Within r2SCAN ΔSCF on r2SCAN+rVV10 geometries, a P atom (bonded to 5 F) of gaseous phosphorus pentafluoride (PF5) (isolated-molecule calculation) is found to have a core-level P 2p3/2 binding energy (from the vacuum level, calibrated to one measured line) of 144.50 eV, a core-level P 2p3/2 binding-energy shift (relative to P bonded to 3 H in gaseous PH3) of 7.46 eV, an initial-state part of the P 2p3/2 shift (relative to P bonded to 3 H in gaseous PH3) of 6.84 eV and a final-state (screening) part of the P 2p3/2 shift (relative to P bonded to 3 H in gaseous PH3) of 0.62 eV.

Within PBEsol ΔSCF on r2SCAN+rVV10 geometries, a surface P atom (bonded to 3 In, and to Hf of the adsorbate; 0.3 Å below the adsorbate-free surface's top heavy atom) beside the adsorbed product of the step Hf(NMe2)4 → Hf(NMe2)3* + NMe2* on bare InP(110) (coverage 0.68 per nm²) (remark: its lab check passed, but had no case like this; the product may have lower forms) is found to have a core-level P 2p3/2 binding energy (from the vacuum level of the adsorbate-free surface, calibrated to one measured line) of 133.51 eV and a core-level P 2p3/2 binding-energy shift (relative to the substrate's own line) of 0.01 eV.